Computed values

[r²SCAN+D4] Cu2Te (P-3m1): ω_p (maximum over directions) = 6.62 eV, product of bulk resistivity and electron mean free path = 10.3 10⁻¹⁶ Ω m², resistivity–mean free path product along the most favorable axis = 10.0 10⁻¹⁶ Ω m², ρ_0λ along the worst transport axis = 10.5 10⁻¹⁶ Ω m²
[perturbation theory (r²SCAN)] Te3S (P3121), temperature: 300, bands: hse06, carriers: electrons, doping: 19: electronic dielectric constant supplied to AMSET = 17.4
[DFT (r2SCAN)] PbP (Fm-3m): magnetization M = 0.00 μB per atom
[DFT (r2SCAN)] LaBS3 (Pna21): ΔE_f = -1.56 eV per atom
[DFT (r2SCAN)] Ga2Cd2Ag2Te3Se3 (C2): bulk modulus = 48 GPa
[DFT (r2SCAN)] BiSn3Ra8 (Pm-3m) (remark: the magnetic order is undecided): maximum local magnetic moment = 0.02 Bohr magnetons, μ_0M_s = 0.02 T, magnitude of the spin polarisation of the Fermi-level density of states = 68 %
[r²SCAN+rVV10, without spin-orbit coupling, over all directions] AlAgO2 (Pna21): electron effective mass m* = 0.39 m_0
[r²SCAN with the gap of HSE06, with independent particles] Al2IrRu2CoTi2 (R3m): imaginary part of the film's refractive index at 365 nm = 2.86, n_film(365 nm) = 4.68
[DFT (PBEsol)] AgPd2Si3Sb2P6 (I-42m): ΔE_f = -0.22 eV per atom
[r²SCAN+rVV10, from the optical spectrum] Ag3Rb4O2 (P321), wavelength: 633, thickness: 10: Drude plasma energy ħω_p = 3.18 eV
[DFT (r2SCAN)] MoSr3O6 (P21/c): ΔE_f = -2.86 eV per atom
[r²SCAN+rVV10] NaSbSe2 (C2/c): bulk modulus = 27 GPa